Relaxed structures from a DFT study of these cases:
- the reaction Sn(OH)2* + F* + H2O(g) → Sn(OH)3* + HF(g) at a top Sn atom (originally bonded to 6 F) on SnF4(001)
- the reaction Sn(OH)3* + F* → Sn vacancy + SnF(OH)3(g) at a top Sn atom (originally bonded to 6 F) on SnF4(001)
- the reaction Sn* + 4 F* → Sn vacancy + SnF4(g) at a top Sn atom (originally bonded to 6 F) on SnF4(001)
- the reaction Sn* + 4 F* + 3 H2O(g) → Sn vacancy + SnF(OH)3(g) + 3 HF(g) at a top Sn atom (originally bonded to 6 F) on SnF4(001)
- the etch reaction SnF4(s) + 3 H2O(g) → SnF(OH)3(g) + 3 HF(g) of bulk SnF4 (I4/mmm)
- a top Sn atom (originally bonded to 6 F) carrying 2 OH (the surface has 2 F fewer) on SnF4(001)
- a top Sn atom (originally bonded to 6 F) carrying 3 OH (the surface has 3 F fewer) on SnF4(001)

They can include metastable forms and reference structures, such as a clean host or a free molecule. Learned potentials proposed many of the starting structures, and made any amorphous part.

A slab (117 F, 3 H, 3 O and 30 Sn atoms), relaxed in r2SCAN+rVV10 with the first 40 atoms held:
153
Lattice="12.8433 0 0 0.0001 12.8432 0 0 0 30" pbc="T T F"
F 6.421 -0.001 6
F 2.568 1.284 6
F 11.558 2.568 6
F 7.705 3.852 6
F 3.853 5.136 6
F 0 6.421 6
F 8.99 7.705 6
F 5.137 8.99 6
F 1.284 10.274 6
F 10.274 11.558 6
Sn 6.421 -0.001 7.871
F 4.495 0.642 7.851
F 10.916 0.641 7.852
Sn 2.568 1.284 7.872
F 0.641 1.926 7.852
F 7.064 1.926 7.851
Sn 11.558 2.568 7.872
F 3.21 3.21 7.852
F 9.632 3.211 7.852
Sn 7.705 3.852 7.872
F 5.779 4.495 7.852
F 12.201 4.494 7.852
Sn 3.852 5.137 7.872
F 1.926 5.779 7.852
F 8.348 5.779 7.852
Sn -0.001 6.421 7.871
F 4.495 7.063 7.851
F 10.916 7.063 7.852
Sn 8.99 7.705 7.872
F 0.642 8.347 7.852
F 7.063 8.348 7.852
Sn 5.137 8.989 7.872
F 3.21 9.632 7.852
F 9.633 9.632 7.852
Sn 1.284 10.274 7.872
F 5.779 10.916 7.852
F 12.201 10.916 7.852
Sn 10.274 11.558 7.872
F 1.927 12.2 7.852
F 8.348 12.2 7.852
F 8.98 1.275 9.73
F 7.706 10.283 9.748
F 0 0 9.836
F 6.436 -0.001 9.762
F 2.573 1.286 9.761
F 5.154 2.557 9.831
F 11.544 2.561 9.762
F 1.281 3.848 9.827
F 7.708 3.837 9.762
F 3.856 5.133 9.761
F 10.268 5.132 9.831
F 6.419 6.414 9.83
F 12.841 6.423 9.76
F 2.576 7.707 9.824
F 8.982 7.714 9.761
F 5.147 8.993 9.761
F 11.554 8.998 9.831
F 1.285 10.276 9.76
F 10.259 11.567 9.762
F 3.862 11.561 9.863
Sn 9.001 1.279 11.614
Sn 7.703 10.263 11.634
F 4.51 0.635 11.732
F 10.908 0.635 11.688
F 0.636 1.928 11.72
F 7.075 1.898 11.735
Sn 5.135 2.565 11.72
F 3.211 3.205 11.708
F 9.621 3.199 11.693
Sn 1.283 3.854 11.718
F 5.792 4.486 11.716
F 12.198 4.491 11.708
Sn 10.274 5.138 11.723
F 1.921 5.781 11.705
F 8.351 5.789 11.709
Sn 6.421 6.415 11.721
F 4.503 7.084 11.724
F 10.902 7.069 11.705
Sn 2.567 7.706 11.714
F 0.644 8.358 11.707
F 7.06 8.354 11.691
Sn 11.56 8.991 11.722
F 3.218 9.63 11.725
F 9.623 9.638 11.69
F 5.795 10.918 11.703
F 12.193 10.921 11.713
F 1.931 12.209 11.725
F 8.339 12.196 11.704
Sn 0.006 12.84 11.728
Sn 3.857 11.556 11.756
F 9.006 1.242 13.519
F 7.733 10.234 13.539
F 12.833 0.024 13.612
F 5.162 2.573 13.603
F 1.278 3.86 13.604
F 10.289 5.144 13.605
F 6.418 6.455 13.604
F 2.563 7.718 13.599
F 11.542 8.975 13.605
F 3.803 11.544 13.64
F 2.609 1.306 13.71
F 11.511 2.582 13.702
F 7.765 3.927 13.719
F 3.837 5.138 13.656
F 12.827 6.451 13.687
F 8.958 7.706 13.744
F 1.23 10.309 13.708
F 10.33 11.522 13.746
F 5.193 9.166 13.765
F 6.265 12.664 13.823
H 7.834 1.64 14.541
H 8.03 11.373 14.619
O 7.351 1.824 15.381
O 8.22 11.871 15.449
Sn 3.849 5.2 15.549
F 4.577 7.094 15.479
F 10.763 0.715 15.608
Sn 2.572 1.332 15.603
F 0.608 1.869 15.551
Sn 11.551 2.595 15.595
F 3.107 3.299 15.619
Sn 7.674 3.829 15.625
F 5.728 4.432 15.568
F 12.302 4.486 15.593
F 1.942 5.903 15.569
Sn 12.826 6.452 15.579
F 10.857 6.949 15.624
Sn 8.964 7.702 15.637
F 0.505 8.418 15.612
F 3.116 9.508 15.6
Sn 1.252 10.318 15.6
F 2.018 12.208 15.609
Sn 6.423 0.024 15.736
F 4.538 0.863 15.72
F 9.688 3.398 15.665
F 8.216 5.809 15.673
F 7.087 8.508 15.658
Sn 5.108 9.066 15.656
F 9.8 9.56 15.666
F 12.209 11.062 15.68
Sn 10.226 11.579 15.653
O 5.517 11.024 16.157
H 5.476 11.012 17.131
F 3.867 5.254 17.419
F 2.486 1.33 17.474
F 11.61 2.57 17.466
F 7.591 3.811 17.498
F 0.007 6.442 17.451
F 8.964 7.703 17.509
F 5.025 8.794 17.524
F 1.304 10.316 17.473
F 10.243 11.643 17.528
F 6.49 0.225 17.618

A slab (117 F, 3 H, 3 O and 30 Sn atoms), relaxed in r2SCAN+rVV10 with the first 40 atoms held:
153
Lattice="12.8433 0 0 0.0001 12.8432 0 0 0 30" pbc="T T F"
F 6.421 -0.001 6
F 2.568 1.284 6
F 11.558 2.568 6
F 7.705 3.852 6
F 3.853 5.136 6
F 0 6.421 6
F 8.99 7.705 6
F 5.137 8.99 6
F 1.284 10.274 6
F 10.274 11.558 6
Sn 6.421 -0.001 7.871
F 4.495 0.642 7.851
F 10.916 0.641 7.852
Sn 2.568 1.284 7.872
F 0.641 1.926 7.852
F 7.064 1.926 7.851
Sn 11.558 2.568 7.872
F 3.21 3.21 7.852
F 9.632 3.211 7.852
Sn 7.705 3.852 7.872
F 5.779 4.495 7.852
F 12.201 4.494 7.852
Sn 3.852 5.137 7.872
F 1.926 5.779 7.852
F 8.348 5.779 7.852
Sn -0.001 6.421 7.871
F 4.495 7.063 7.851
F 10.916 7.063 7.852
Sn 8.99 7.705 7.872
F 0.642 8.347 7.852
F 7.063 8.348 7.852
Sn 5.137 8.989 7.872
F 3.21 9.632 7.852
F 9.633 9.632 7.852
Sn 1.284 10.274 7.872
F 5.779 10.916 7.852
F 12.201 10.916 7.852
Sn 10.274 11.558 7.872
F 1.927 12.2 7.852
F 8.348 12.2 7.852
F 5.147 2.563 9.724
F 6.418 0.014 9.761
F 2.58 1.289 9.762
F 8.974 1.289 9.833
F 11.555 2.563 9.761
F 7.695 3.843 9.762
F 1.28 3.855 9.811
F 3.859 5.127 9.762
F 10.268 5.124 9.833
F 6.419 6.42 9.826
F 12.842 6.421 9.761
F 2.571 7.701 9.812
F 8.99 7.704 9.76
F 5.136 8.988 9.76
F 11.553 8.996 9.818
F 1.284 10.275 9.761
F 3.859 11.565 9.829
F 10.274 11.565 9.761
F 0 12.841 9.814
F 7.708 10.277 9.862
Sn 5.128 2.572 11.608
F 4.518 0.646 11.701
F 10.915 0.639 11.712
Sn 8.991 1.279 11.722
F 0.647 1.926 11.694
F 7.044 1.922 11.742
F 3.216 3.209 11.666
F 9.619 3.207 11.727
Sn 1.279 3.854 11.701
F 5.783 4.482 11.686
F 12.198 4.491 11.706
Sn 10.269 5.135 11.724
F 1.935 5.775 11.701
F 8.347 5.783 11.706
Sn 6.422 6.423 11.717
F 4.497 7.071 11.714
F 10.91 7.062 11.703
Sn 2.566 7.707 11.703
F 0.64 8.348 11.696
F 7.062 8.349 11.723
Sn 11.555 8.987 11.708
F 3.225 9.628 11.702
F 9.63 9.631 11.728
F 5.781 10.921 11.714
F 12.187 10.92 11.719
Sn 3.855 11.556 11.719
F 1.933 12.211 11.697
F 8.334 12.204 11.72
Sn 0.003 12.842 11.703
Sn 7.703 10.274 11.755
F 5.101 2.573 13.518
F 0.011 0.003 13.589
F 8.972 1.277 13.61
F 1.306 3.852 13.587
F 10.292 5.137 13.611
F 6.409 6.439 13.601
F 2.57 7.707 13.589
F 11.555 8.98 13.595
F 7.724 10.242 13.647
F 1.32 10.271 13.63
F 3.84 11.572 13.605
F 2.585 1.313 13.664
F 11.58 2.559 13.659
F 7.718 3.957 13.7
F 3.892 5.109 13.663
F -0.001 6.422 13.65
F 8.983 7.664 13.708
F 5.188 9.115 13.716
F 10.172 11.594 13.697
F 6.466 12.635 13.772
H 6.253 2.175 14.524
O 6.781 2.013 15.342
F 1.931 5.735 15.528
Sn 0.02 6.423 15.541
F 4.451 7.12 15.493
Sn 1.286 10.287 15.522
F 12.189 10.864 15.454
F 4.479 0.551 15.562
F 11.075 0.601 15.586
Sn 2.607 1.294 15.556
F 0.704 2.011 15.577
Sn 11.593 2.561 15.551
F 9.64 3.115 15.56
F 3.338 3.203 15.589
Sn 7.721 3.805 15.603
F 12.178 4.508 15.564
F 5.844 4.648 15.642
Sn 3.888 5.174 15.554
F 10.945 7.093 15.597
Sn 8.998 7.679 15.599
F 0.683 8.343 15.552
F 7.051 8.264 15.627
Sn 5.159 9.034 15.607
F 9.604 9.63 15.594
F 3.212 9.659 15.597
Sn 10.282 11.557 15.587
F 1.881 12.232 15.555
Sn 6.481 0.01 15.67
F 8.437 5.725 15.687
O 5.816 10.925 16.088
O 8.457 12.373 16.067
H 8.501 12.432 17.039
H 5.732 10.931 17.059
F 2.59 1.285 17.43
F 11.573 2.573 17.425
F 3.83 5.212 17.425
F 0.048 6.417 17.413
F 1.236 10.309 17.395
F 7.778 3.709 17.476
F 9.015 7.737 17.472
F 5.065 8.824 17.487
F 10.502 11.473 17.466
F 6.396 0.207 17.575

A slab (117 F, 3 H, 3 O and 30 Sn atoms), relaxed in r2SCAN+rVV10 with the first 40 atoms held:
153
Lattice="12.8433 0 0 0.0001 12.8432 0 0 0 30" pbc="T T F"
F 6.421 -0.001 6
F 2.568 1.284 6
F 11.558 2.568 6
F 7.705 3.852 6
F 3.853 5.136 6
F 0 6.421 6
F 8.99 7.705 6
F 5.137 8.99 6
F 1.284 10.274 6
F 10.274 11.558 6
Sn 6.421 -0.001 7.871
F 4.495 0.642 7.851
F 10.916 0.641 7.852
Sn 2.568 1.284 7.872
F 0.641 1.926 7.852
F 7.064 1.926 7.851
Sn 11.558 2.568 7.872
F 3.21 3.21 7.852
F 9.632 3.211 7.852
Sn 7.705 3.852 7.872
F 5.779 4.495 7.852
F 12.201 4.494 7.852
Sn 3.852 5.137 7.872
F 1.926 5.779 7.852
F 8.348 5.779 7.852
Sn -0.001 6.421 7.871
F 4.495 7.063 7.851
F 10.916 7.063 7.852
Sn 8.99 7.705 7.872
F 0.642 8.347 7.852
F 7.063 8.348 7.852
Sn 5.137 8.989 7.872
F 3.21 9.632 7.852
F 9.633 9.632 7.852
Sn 1.284 10.274 7.872
F 5.779 10.916 7.852
F 12.201 10.916 7.852
Sn 10.274 11.558 7.872
F 1.927 12.2 7.852
F 8.348 12.2 7.852
F 7.697 10.281 9.717
F 12.841 -0.001 9.818
F 2.571 1.278 9.762
F 8.983 1.28 9.844
F 11.555 2.569 9.761
F 1.288 3.85 9.823
F 7.704 3.852 9.76
F 3.855 5.136 9.76
F 10.271 5.14 9.816
F 6.427 6.422 9.822
F 12.842 6.421 9.761
F 2.57 7.708 9.827
F 8.985 7.716 9.762
F 5.147 9.001 9.762
F 11.565 8.988 9.81
F 1.289 10.278 9.761
F 3.872 11.561 9.811
F 10.262 11.552 9.762
F 6.423 12.829 9.762
F 5.137 2.556 9.857
Sn 7.719 10.27 11.6
Sn 12.841 0.001 11.709
F 4.515 0.633 11.743
F 10.912 0.631 11.703
Sn 8.989 1.285 11.735
F 0.632 1.93 11.709
F 7.063 1.921 11.726
Sn 5.14 2.568 11.749
F 3.213 3.22 11.723
F 9.619 3.215 11.716
Sn 1.286 3.853 11.714
F 5.784 4.493 11.719
F 12.201 4.495 11.703
Sn 10.276 5.136 11.707
F 1.93 5.779 11.71
F 8.345 5.767 11.717
Sn 6.422 6.42 11.712
F 4.495 7.052 11.694
F 10.907 7.068 11.702
Sn 2.574 7.704 11.718
F 0.645 8.35 11.706
F 7.063 8.359 11.676
Sn 11.566 8.988 11.701
F 3.223 9.63 11.7
F 9.631 9.636 11.665
F 5.801 10.924 11.736
F 12.195 10.917 11.701
Sn 3.851 11.559 11.699
F 1.927 12.204 11.699
F 8.33 12.195 11.703
F 7.739 10.261 13.508
F 2.536 1.3 13.641
F 9.04 1.278 13.62
F 5.103 2.605 13.636
F 1.28 3.868 13.602
F 10.273 5.136 13.594
F 6.438 6.406 13.597
F 2.551 7.713 13.606
F 11.537 8.993 13.587
F 1.274 10.284 13.646
F 3.856 11.54 13.584
F 12.833 12.838 13.596
F 11.541 2.572 13.666
F 7.639 3.713 13.746
F 3.865 5.216 13.707
F 12.836 6.425 13.655
F 8.956 7.729 13.656
F 5.116 8.858 13.672
F 10.249 11.544 13.681
F 6.513 0.213 13.828
H 6.546 10.711 14.46
O 6.034 10.842 15.292
Sn 2.548 1.313 15.533
F 8.395 5.722 15.496
Sn 12.82 6.431 15.546
F 10.909 7.112 15.541
Sn 8.954 7.669 15.547
Sn 1.268 10.291 15.538
F 4.411 0.57 15.551
F 10.976 0.612 15.598
F 0.635 1.984 15.556
Sn 11.535 2.568 15.557
F 3.235 3.232 15.552
F 9.604 3.171 15.614
Sn 7.664 3.812 15.637
F 12.153 4.51 15.573
F 5.787 4.616 15.635
Sn 3.841 5.18 15.596
F 1.896 5.767 15.593
F 6.996 8.192 15.628
F 0.661 8.348 15.562
Sn 5.131 9.044 15.571
F 9.51 9.639 15.58
F 3.207 9.697 15.56
F 12.167 10.856 15.553
Sn 10.255 11.546 15.574
F 1.85 12.238 15.564
F 4.408 7.139 15.736
F 8.397 12.298 15.655
Sn 6.382 12.834 15.723
O 6.951 1.952 16.146
H 6.953 1.976 17.121
F 2.536 1.332 17.408
F 11.553 2.569 17.43
F 12.802 6.445 17.418
F 8.99 7.653 17.42
F 5.139 9.262 17.445
F 1.279 10.29 17.411
F 10.314 11.501 17.447
F 7.763 4.065 17.51
F 3.803 5.098 17.468
O 6.244 12.697 17.642
H 6.064 11.808 17.972

A slab (117 F, 3 H, 3 O and 30 Sn atoms), relaxed in r2SCAN+rVV10 with the first 40 atoms held:
153
Lattice="12.8433 0 0 0.0001 12.8432 0 0 0 30" pbc="T T F"
F 6.421 -0.001 6
F 2.568 1.284 6
F 11.558 2.568 6
F 7.705 3.852 6
F 3.853 5.136 6
F 0 6.421 6
F 8.99 7.705 6
F 5.137 8.99 6
F 1.284 10.274 6
F 10.274 11.558 6
Sn 6.421 -0.001 7.871
F 4.495 0.642 7.851
F 10.916 0.641 7.852
Sn 2.568 1.284 7.872
F 0.641 1.926 7.852
F 7.064 1.926 7.851
Sn 11.558 2.568 7.872
F 3.21 3.21 7.852
F 9.632 3.211 7.852
Sn 7.705 3.852 7.872
F 5.779 4.495 7.852
F 12.201 4.494 7.852
Sn 3.852 5.137 7.872
F 1.926 5.779 7.852
F 8.348 5.779 7.852
Sn -0.001 6.421 7.871
F 4.495 7.063 7.851
F 10.916 7.063 7.852
Sn 8.99 7.705 7.872
F 0.642 8.347 7.852
F 7.063 8.348 7.852
Sn 5.137 8.989 7.872
F 3.21 9.632 7.852
F 9.633 9.632 7.852
Sn 1.284 10.274 7.872
F 5.779 10.916 7.852
F 12.201 10.916 7.852
Sn 10.274 11.558 7.872
F 1.927 12.2 7.852
F 8.348 12.2 7.852
F 5.141 2.557 9.733
F 3.859 11.566 9.745
F 0.004 0 9.833
F 6.408 0.009 9.762
F 2.585 1.281 9.762
F 8.97 1.286 9.839
F 11.554 2.565 9.761
F 1.283 3.85 9.833
F 7.692 3.843 9.762
F 3.859 5.124 9.762
F 10.27 5.131 9.84
F 0.002 6.42 9.761
F 6.417 6.416 9.833
F 2.569 7.699 9.822
F 8.988 7.708 9.76
F 5.132 8.999 9.761
F 11.563 8.992 9.826
F 1.297 10.279 9.761
F 7.702 10.288 9.846
F 10.273 11.563 9.761
Sn 5.127 2.572 11.617
Sn 3.851 11.55 11.63
F 4.499 0.636 11.703
F 10.915 0.645 11.713
Sn 8.99 1.283 11.729
F 0.648 1.922 11.712
F 7.041 1.923 11.739
F 3.213 3.2 11.684
F 9.621 3.212 11.727
Sn 1.277 3.85 11.724
F 5.778 4.483 11.695
F 12.198 4.488 11.717
Sn 10.271 5.138 11.732
F 1.94 5.772 11.716
F 8.346 5.782 11.713
Sn 6.422 6.423 11.724
F 4.495 7.068 11.711
F 10.917 7.063 11.712
Sn 2.567 7.701 11.712
F 0.648 8.355 11.711
F 7.054 8.353 11.707
Sn 11.559 8.989 11.718
F 3.219 9.635 11.684
F 9.635 9.634 11.716
Sn 7.706 10.275 11.737
F 5.771 10.93 11.706
F 12.212 10.912 11.712
F 1.941 12.207 11.69
F 8.332 12.207 11.733
Sn -0.001 12.842 11.724
F 5.093 2.56 13.521
F 3.827 11.537 13.534
F 8.985 1.304 13.612
F 1.308 3.861 13.608
F 10.297 5.138 13.617
F 6.404 6.448 13.607
F 2.583 7.727 13.597
F 11.566 8.987 13.604
F 7.721 10.235 13.62
F 12.842 12.827 13.608
F 2.504 1.294 13.748
F 11.606 2.55 13.704
F 7.708 3.962 13.734
F 3.902 5.13 13.708
F 0.015 6.424 13.67
F 8.987 7.669 13.7
F 5.158 9.056 13.736
F 1.319 10.302 13.709
F 10.282 11.573 13.685
F 6.445 12.724 13.837
H 6.264 2.203 14.559
H 4.251 12.636 14.622
O 6.74 2.069 15.412
O 4.384 0.294 15.46
F 11.042 0.604 15.621
Sn 11.597 2.564 15.597
F 9.638 3.115 15.579
F 3.395 3.188 15.611
Sn 7.728 3.832 15.642
F 12.153 4.524 15.594
Sn 3.89 5.165 15.601
F 1.924 5.701 15.563
Sn 0.027 6.426 15.562
F 4.383 7.139 15.586
F 10.966 7.139 15.591
Sn 9.007 7.692 15.592
F 7.042 8.22 15.633
F 0.752 8.327 15.566
Sn 5.168 9.017 15.628
F 9.563 9.651 15.565
F 3.281 9.81 15.623
Sn 1.295 10.292 15.601
F 12.173 10.807 15.593
Sn 10.283 11.557 15.578
Sn 2.621 1.289 15.656
F 0.715 2.046 15.671
F 5.866 4.724 15.682
F 8.481 5.736 15.684
F 1.73 12.269 15.679
F 8.419 12.31 15.654
Sn 6.428 0.065 15.76
F 6.004 10.846 15.776
F 0.039 6.437 17.434
F 2.63 1.365 17.53
F 11.553 2.584 17.468
F 7.8 3.787 17.515
F 3.821 5.185 17.472
F 9.037 7.761 17.463
F 5.121 8.938 17.502
F 1.284 10.221 17.472
F 10.296 11.513 17.454
O 6.495 0.246 17.666
H 6.812 12.304 18.128

A molecule (1 F, 3 H, 3 O and 1 Sn atoms), relaxed in r2SCAN+rVV10:
8
pbc="F F F"
Sn 0.068 -0.037 -0.009
F 1.598 -1.156 -0.305
O -1.483 -1.168 0.273
H -1.605 -1.813 -0.431
O 0.387 1.057 1.56
H 0.566 0.535 2.348
O -0.174 1.08 -1.577
H 0.643 1.503 -1.86
